First-principles data

Crystal & Symmetry & System & Method & Remark & Distance between the Al-O neighbours that the load stretches most (at 10% mean linear strain) [Å] & Distance between the Al-O neighbours that the load stretches most (at 11% mean linear strain) [Å] & Distance between the Al-O neighbours that the load stretches most (at 12% mean linear strain) [Å] & Distance between the Al-O neighbours that the load stretches most (at 13% mean linear strain) [Å] & Distance between the Al-O neighbours that the load stretches most (at 14% mean linear strain) [Å] \\
\hline
alumina & No. 167 & corundum structure, under hydrostatic tension & r2SCAN & past the first instability in r2SCAN & 2.046 & 2.095 & 2.141 & 2.191 & 2.254 \\